- Na3K3Zn2NiO6 (space group P31m): r²SCAN (remark: doubtful: the average over energy may be far from the value at the Fermi level itself, and can even change the other way) DOS within ~0.4 eV of EF 0.285 states/eV per atom
- PtCu15 intermetallic (space group P-6m2): LDA DOS within ~0.4 eV of EF 0.351 states/eV per atom
- tantalum tungsten platinum selenide Ta2WPtSe8 (space group P-6m2): vdW-DF3-opt1 DOS within ~0.4 eV of EF 0.543 states/eV per atom
- MnFe8Pt2Pd intermetallic (space group Amm2), +4.5% shear strain between [001] and [010]: GGA-PBEsol (remark: not the ground state; doubtful: the cells may differ in a second way, such as a distortion that only some of them made, so their differences needn't come from the stated change) DOS within ~0.4 eV of EF 1.206 states/eV per atom
- bismuth tin sulfide Bi5SnS5 (space group C2/m): r²SCAN DOS within ~0.4 eV of EF 0.395 states/eV per atom
- scandium nickel sulfide Sc2Ni2S7 (space group Fd-3m): rev-vdW-DF2 DOS within ~0.4 eV of EF 0.373 states/eV per atom
- URh2Ga2 intermetallic (space group Fmmm): r²SCAN DOS within ~0.4 eV of EF 0.650 states/eV per atom, largest local spin magnetic moment μ_spin 2.493 Bohr magnetons
- Hf5Ga3 intermetallic (space group P6_3/mcm): optB86b-vdW DOS within ~0.4 eV of EF 0.753 states/eV per atom
- Pt5Ni intermetallic (space group P4/mmm), spins ferromagnetic: HSE DOS within ~0.4 eV of EF 0.565 states/eV per atom, spin polarization around the Fermi energy -40.85 %, largest local spin magnetic moment μ_spin 1.271 Bohr magnetons
- cobalt iron bismuth oxide CoFeBi2O8 (space group Cmmm), at 1.5 GPa: TM DOS within ~0.4 eV of EF 0.220 states/eV per atom, spin polarization around the Fermi energy -19.62 %, largest local spin magnetic moment μ_spin 2.017 Bohr magnetons
- CoCu6Al7 intermetallic (space group P2/m): vdW-DF DOS within ~0.4 eV of EF 0.254 states/eV per atom
- indium zirconium nitride InZrN2 (space group Imma): LDA DOS within ~0.4 eV of EF 0.295 states/eV per atom
- Ni3GeSe4 (space group Fmm2): vdW-DF2 DOS within ~0.4 eV of EF 0.778 states/eV per atom
- hafnium titanium rhodium silicide Hf3TiRh4Si4 (space group Pm): v2-sregTM DOS within ~0.4 eV of EF 0.639 states/eV per atom
- Ti7Mo6 (space group R-3m), +1.5% biaxial strain in the (0001) plane: MS2 DOS within ~0.4 eV of EF 1.118 states/eV per atom
- Ta8Nb2Pd (space group C2/m), +1.6% uniaxial strain along [010], other dimensions held: GGA-PBEsol DOS within ~0.4 eV of EF 0.971 states/eV per atom, strain energy per atom 3.574 meV per atom, σ_uniaxial (tensile > 0) 4.485 GPa
- Ti3Ag3Au intermetallic (space group Amm2): r²SCAN DOS within ~0.4 eV of EF 0.521 states/eV per atom, spin polarization around the Fermi energy 8.87 %, largest local spin magnetic moment μ_spin 0.616 Bohr magnetons
- Hf2Ta2S5Se3 (space group P3m1): LDA DOS within ~0.4 eV of EF 0.357 states/eV per atom
- CoPd4In3 (space group P2/m): HSE DOS within ~0.4 eV of EF 0.270 states/eV per atom, largest local spin magnetic moment μ_spin 1.991 Bohr magnetons
- C20H16Br4FeS8Se8 (space group P-1), -2.4% biaxial strain in the (010) plane: rVV10 (remark: doubtful: the cell isn't fully relaxed) DOS within ~0.4 eV of EF 0.122 states/eV per atom, spin polarization around the Fermi energy -42.04 %, largest local spin magnetic moment μ_spin 3.585 Bohr magnetons, strain energy per atom 1.534 meV per atom, direction-averaged in-plane stress σip (positive for tension) -0.674 GPa
- palladium cobalt nickel silicide PdCoNi2Si8 (space group R-3m), at 6 GPa: r²SCAN DOS within ~0.4 eV of EF 0.197 states/eV per atom
- TaTi4S6Se4 (space group P3m1): LAK DOS within ~0.4 eV of EF 0.317 states/eV per atom
- Y6Ru4ZnCd intermetallic (space group P4/mmm): BEEF-vdW DOS within ~0.4 eV of EF 0.644 states/eV per atom
- Nb2Mo2Cr6CoNi (space group P2/m): r²SCAN DOS within ~0.4 eV of EF 1.133 states/eV per atom